Simulation summary

According to vdW-DF-cx, C2NbSi in No. 160 has a formation energy of 0.11 eV/atom.

At the r²SCAN level, Au2CaIn2Sr in No. 164 shows a formation energy of -0.73 eV/atom.

At the HSE level, Sc2PdCu2 in I4/mmm shows a volume of 16.4 Å³/atom.

According to HISS, C7H4Cl2O in No. 4 has a calculated smallest direct gap of 4.229 eV.

At the GGA-PBEsol level, C4CoCsO4 in No. 82 shows a formation energy of -0.86 eV/atom.

According to r2SCAN+D4, AgAl4Li3O8 in No. 166 has a formation energy of -2.60 eV/atom.

According to AM05, epsilon-titanium(II) oxide ((0001)-plane biaxial strain: +1.5%, cell clamped out of plane) (remark: doubtful: the average over energy may be far from the value at the Fermi level itself, and can even change the other way) has a density of states within about 0.2 eV of the Fermi level of 0.172 states/eV per atom.

At the HSE level, CoNiZnZr in No. 22 shows a calculated band gap of 0.00 eV.

At the HSE level, BiInZn in No. 8 shows a volume of 25.9 Å³/atom.

According to MACE-MPA-0 (machine-learned potential), WOs2Ni in P4/mmm has a bulk modulus of 342 GPa.

According to PET-MAD-S 1.6 (machine-learned potential), Mg6Zn4CdSi in Cmmm has a lowest optical phonon at the zone centre (negative if imaginary) of 24.11 cm⁻¹.

According to GGA-PBEsol, metallic silver has a density of states within about 0.2 eV of the Fermi level of 0.262 states/eV per atom and a mean Fermi velocity of 14.21 10⁵ m/s.